DFT results

formula; symmetry; system; functional; remark; VBM depth below vacuum [eV]; lab value
tin disulfide; -; As_{S} in a sheet, substitution level 1/24; HSE; doubtful; 6.75; -
Cu3BrI2; Imm2; (100) surface, t_film = 6.3 Å; PW91; -; 4.57; -
SnGeBi4Se4Te4; -; sheet; PBE+D3(BJ); doubtful; 4.86; -
ordered Hg0.5Zn0.5Se0.5Te0.5; P3m1; (11-20) surface, t_film = 4.3 Å; LAK; -; 5.80; -
Zn2AsBr; R3m; sheet, 1 layer; optB88-vdW; doubtful; 4.24; -
ordered Hf0.5Ti0.5O2; I-4m2; (100) surface, t_film = 7.7 Å; DFT-LDA; -; 7.14; -
ordered Hf0.5Ti0.5Se2; -; sheet; HSE; -; 5.79; -
MgCdTe2; R3m; (11-20) surface, 7.0 Å film; GGA-PBE; -; 5.49; -
ordered Ga0.5Al0.5As0.5Sb0.5; P3m1; (11-20) surface, t_film = 6.3 Å; r²SCAN; -; 5.29; -
indium niobate; P2/c; (001) surface, t_film = 7.7 Å; HSE03; -; 7.47; -
calcium nitride hydride; P-3m1; (10-10) surface, t_film = 15.0 Å; HSE06@PBE; -; 2.68; -
Hf2In2O7; C2/m; (010) surface, t_film = 9.0 Å; GGA-PBE; -; 7.07; -
wurtzite HgSe; P63mc; (11-20) surface, 8.7 Å film; GGA-PBEsol; -; 5.43; HgSe (F-43m): ionisation energy 5.8 eV (photoelectric threshold)
GeSi5; P3m1; (11-20) surface, film thickness: 3.9 Å, termination: H; PBE0@PBE; -; 5.86; -
ordered SnS1.5Se0.5; -; Ge_{Sn} (next to 5 S and 1 Se) in a sheet, substitution level 1/12; DFT-LDA; -; 6.19; -
SrMg2N2; P-3m1; (11-20) surface, 7.3 Å film; PBE+D3(BJ); -; 2.75; -
ordered Hf0.8Zr0.2S2; -; sheet; TPSS; -; 6.40; -
ordered Sb0.5PAs0.5Ga; Imm2; (100) surface, t_film = 5.9 Å; GGA-PBEsol; -; 5.06; -
PbCl2-type thorium disulfide; -; (001) surface, t_film = 12.8 Å; HSE03; -; 5.51; -
ordered Cd0.5Hg0.5Cl2; C2/m; sheet, number of layers: 2; HSEsol; -; 8.59; -
ordered Sn0.5Ge0.5; P63mc; (10-10) surface, film thickness: 11.1 Å, termination: H; DFT-LDA; -; 4.46; -
clausthalite (lead selenide); -; (001) surface, t_film = 9.3 Å; optB88-vdW; -; 4.74; -
PtSSe; -; sheet; GGA-PBEsol; doubtful; 6.31; -
ordered ZnS0.5Se0.5; P3m1; (11-20) surface, t_film = 7.9 Å; GGA-PBE; -; 6.02; -